Computed values

* (11-20) YTlSSe surface (P6_3mc), 6.0 Å thick film: HSE06 theoretical E_gap 2.49 eV
* Ti-Ta-Co-Cu compound TiTaCo3Cu (R3m), Sc substituting for Ti, 1-in-4 replacement: optB88-vdW (remark: doubtful: it includes the strain energy of another functional's geometry) energy of substitution -0.16 eV
* potassium tantalum oxide (KTaO3) (Cmmm), neutral O vacancy (site 2 of 3), cell size N_atoms = 40: HSE06 (remark: doubtful: the moment doesn't fit the electron count, so bands are partly filled on this k-mesh) theoretical largest spacing between adjacent energy levels near the Fermi level 2.647 eV, theoretical ε(lowest unoccupied) − ε(highest occupied) 0.000 eV, total spin moment m_s of the cell 1 μB, largest atomic spin magnetic moment 0.120 μB; vs experimental value: undoped KTaO3 (perovskite, Pm-3m): band gap 3.6 eV
* 3R-ScCuO2, Cd substituting for Cu, 1-in-7 replacement: r²SCAN (remark: doubtful) total spin moment m_s of the cell 0.482 μB, largest atomic spin magnetic moment 0.056 μB
* Ti-Ta-W-Ru compound TiTaWRu (P4mm), (1 1 0) slab, 8.9 Å thick film: r2SCAN+rVV10 surface energy 3.28 J m-2
* Zr4P3S (R-3m), neutral antisite P on the S sublattice, 32-site supercell, all Δμ = 0 relative to the elemental phases: LDA (remark: doubtful: it includes the strain energy of another functional's geometry) formation energy E_f 0.67 eV
* Ba2CdSe2F2 (P-4m2), neutral Ba vacancy, 28-atom cell, from the pure elements: HSE06 (remark: doubtful: it includes the strain energy of another functional's geometry) formation energy E_f 7.91 eV
* yttrium gallium oxide (Y3GaO) (Cmcm): r²SCAN E_f -1.60 eV per atom
* Sb6S2Se4Te3 (P1), neutral antisite Sb on the Se sublattice (site 1 of 4), 30-site supercell, all Δμ = 0 relative to the elemental phases: rev-vdW-DF2 formation energy E_f 0.80 eV
* Lu2SnCl2 (P-3m1), sheet, 2 layers: rev-vdW-DF2 cleavage energy E_cl 0.22 J m-2
* Ag2In2STe3 (C2), P substituting for S, 1-in-4 replacement: MACE-MPA-0 (machine-learned potential) energy of substitution 0.97 eV
* scandium carbide (Sc2C) (P-3m1), (10-10) slab, 5.7 Å thick film: MS-PBEl E_vac − E_F 2.63 eV